Simulation summary

[HSE06] TlCuSe (space group P4/nmm): computed lowest direct bandgap = 1.502 eV
[HSE06] HfZrMo2 (space group Fm-3m) (remark: doubtful: the average over energy may be far from the value at the Fermi level itself, and can even change the other way): electronic DOS in a window of about ±0.2 eV centered on the Fermi energy = 1.446 states/eV per atom
[LDA] AgF (space group P63/mmc), -2.4% biaxial strain in the (0001) plane (remark: doubtful: it relaxed to a cell whose proportions differ from the given one's by over 8%): electronic DOS in a window of about ±0.2 eV centered on the Fermi energy = 0.242 states/eV per atom, mean Fermi velocity ⟨vF⟩ = 1.492 10⁵ m/s, ΔE vs. the undeformed cell = 5.768 meV atom⁻¹, avg. in-plane stress (+ = tension) = -2.805 GPa
[PBEsol] PtGaGe (space group F-43m) (remark: without LO-TO splitting): highest Γ-point phonon frequency = 166 cm⁻¹
[PBEsol] Li₂CaI₄ (space group C2/m): V/N = 35 Å³/atom
[PBEsol] NbRh₂Al₃ (space group P4/mmm): lowest zone-center optical phonon frequency (negative if imaginary) = 115.8 cm⁻¹
[r2SCAN] MgCd₂S₂Te (space group P3m1), +1.5% isotropic strain within the (0001) plane: V/N = 28 Å³/atom
[PBEsol] Hf₃VCN₃ (space group Pmmm): V/N = 11 Å³/atom